DFT results

| compound | space group | method | plasma energy [eV] | square root of the mean-square Fermi velocity [×10⁵ m/s] | resistivity–mean free path product (ρλ) [×10⁻¹⁶ Ω m²] | minimum unscreened plasma frequency [eV] | ωp,max [eV] | best-axis ρλ [×10⁻¹⁶ Ω m²] |
|---|---|---|---|---|---|---|---|---|
| Y2PdCu | P21/m | DFT (r2SCAN) | 3.75 | 4.71 | 17.6 | 2.98 | 4.25 | 14.1 |
| CeNiSn | Pnma | DFT (r2SCAN) | 1.75 | 1.55 | 28.3 | 1.46 | 2.08 | 19.2 |
| Ni₃Pt₄Cu | Pmma | DFT (r2SCAN) | 4.92 | 3.71 | 9.87 | 4.63 | 5.37 | 8.20 |
| Nb₂AuSn | I4/mmm | DFT (r2SCAN) | 4.62 | 6.93 | 17.4 | 3.41 | 5.12 | 14.5 |
| ZrAgAl₂ | P4/mmm | DFT (r2SCAN) | 4.80 | 6.68 | 15.4 | 4.37 | 5.57 | 10.9 |
| Ni2ZnGe | P4/mmm | DFT (r2SCAN) | 6.61 | 6.81 | 7.90 | 6.30 | 7.19 | 7.39 |
| Mg₈Pd₂Sn | Imm2 | DFT (r2SCAN) | 4.84 | 7.87 | 17.4 | 4.36 | 5.48 | 13.9 |
| Y₄Au₂In₅ | P2/m | DFT (r2SCAN) | 4.04 | 5.37 | 16.9 | 3.15 | 5.20 | 10.3 |